First-principles data

Task: estimate the r²SCAN+rVV10 result for MgSiAs2(110) covered by MgGeP2(110).
Answer: work of separation 1.82 J/m², shortest distance across 2.25 Å and interface dipole -0.02 eV